Calculated properties

| compound | symmetry | theory | remark | hole mass (harmonic mean over directions) [m_e] |
|---|---|---|---|---|
| K₂Li₂SeTe | P4mm, tetragonal | MVS | doubtful | 0.852 |